When the reaction Hf(MeCp)2Me2 → Hf(MeCp)2Me* + Me* (Hf(MeCp)2Me2 = dimethylbis(methylcyclopentadienyl)hafnium) at a full inhibitor layer of butanethiol (bound by BuSH → C4H9S* + ½ H2; 6.1 per nm²), less one molecule per cell, on clean copper (111) surface (1.48 nm² cell, gas at 10 Pa) is calculated with transition-state theory on optB88-vdW//r2SCAN+rVV10 (remark: not checked against measurements; a higher saddle may lie on the way; a surface atom is drawn up, over an unknown barrier; from a constrained structure, not a true saddle; its electronic state is in doubt; the inhibitors move aside, over an unknown barrier; with estimated vibrations), the common logarithm of the forward reaction rate coefficient (per second, from the adsorbed state) at 250 °C is -17.5.
We ran rev-vdW-DF2//r2SCAN+rVV10 on the reaction [C6H6N]* + GaCl3 → Cl* + [C6H6N]GaCl2 at a full inhibitor layer of aniline (bound by aniline + OH* → C6H6N* + H2O; 4.2 per nm²) on a-HfO$_{2}$ slab with 6.7 surface OH per nm² (1.19 nm² cell) (remark: not checked against measurements; from a constrained structure, not a true saddle; one patch of a glass that a learned potential made; the top may be a constrained point on the way into the layer) and found that its E$_{TS}$ − E(separated reactants) is 0.02 eV.
When the reaction [C6H5O3P]H* + HfCl4 → [C6H5O3P]HfCl3* + HCl at a full inhibitor layer of phenylphosphonic acid (bound by PhPO3H2 → PC6H6O3* + ½ H2; 2.0 per nm²) on clean tungsten (110) surface (1.48 nm² cell) is calculated with r2SCAN+rVV10 (remark: not checked against measurements), the E$_{TS}$ − E(separated reactants) is -0.78 eV, the activation barrier from the adsorbed state is 0.74 eV, the ΔE$_{rxn}$ (separated reactants → adsorbed products) is -0.87 eV and the energy of the separated products relative to the separated reactants is -0.35 eV.
When the reaction O-H* + Ta(NtBu)(NMe2)3 → O-Ta(NtBu)(NMe2)2* + HNMe2 (Ta(NtBu)(NMe2)3 = (tert-butylimido)tris(dimethylamido)tantalum) at a full inhibitor layer of (dimethylamino)trimethylsilane (bound by SiMe3(NMe2) + H* → SiC3H9* + C2H7N; 2.8 per nm²) on amorphous SiO2 with 4.1 OH per nm² (1.45 nm² cell, gas at 10 Pa) is calculated with transition-state theory on HSE06-D3(BJ)//r2SCAN+rVV10 (remark: not checked against measurements; from a constrained structure, not a true saddle; one patch of a glass that a learned potential made; the slab has a lower form; with estimated vibrations), the log10 of the net rate per site in s⁻¹ at 150 °C, ignoring competing reactions is -22.7, the log10 of the net rate per site in s⁻¹ at 250 °C, ignoring competing reactions is -19.2 and the log10 of the net rate per site in s⁻¹ at 350 °C, ignoring competing reactions is -16.8.
We ran rev-vdW-DF2//r2SCAN+rVV10 on the reaction [C4H10Si]H* + MoCl5 → [C4H10Si]MoCl4* + HCl at a full inhibitor layer of butylsilane (bound by SiH3(nBu) → SiC4H11* + ½ H2; 5.6 per nm²), less one molecule per cell, on bare TiN(100) (1.78 nm² cell) (remark: not checked against measurements; a lower path may exist; from a constrained structure, not a true saddle; other bonds change too; the adsorbed precursor is ionized, so this holds only at about one per cell; the true top may be higher) and found that its activation barrier from the adsorbed state is 3.15 eV.
When the reaction Ru(acac)3 → Ru(acac)2* + acac* (Ru(acac)3 = tris(acetylacetonato)ruthenium) on clean ruthenium (0001) surface (1.57 nm² cell) is calculated with rev-vdW-DF2//r2SCAN+rVV10 (remark: not checked against measurements), the ΔE$_{rxn}$ (separated reactants → adsorbed products) is -3.88 eV.